1. Si(100)-(2×1):H with one H bonded to each Si of every dimer, gain peak (mostly the C-H stretch of CH3 bonded to N) in the infrared difference spectrum (after less before, reacting groups only, field normal to the surface, 20 cm-1 line width) of the step Si-H* + Hf(NEtMe)4 → Si-NEtMe* + HfH(NEtMe)3, 1.2 nm² cell: r2SCAN+rVV10 (remark: not checked against measurements; this method's intensities are noisy on Si and Ge, and weak ones by twofold or more; the product may have lower forms) IR intensity gained per cell (single-line equivalent at equal height) 18 km/mol
2. SiO₂(101) (α-cristobalite, 4.9 single silanols/nm²), gain peak (mostly the symmetric C-H stretch of CH3 bonded to O) in the infrared difference spectrum (after less before, reacting groups only, field normal to the surface, 20 cm-1 line width) of the step O-H* + Hf(OMe)4 → O-Hf(OMe)3* + MeOH, 1.6 nm² cell: r2SCAN+rVV10 (remark: not checked against measurements; the product may have lower forms) IR intensity gained per cell (single-line equivalent at equal height) 93 km/mol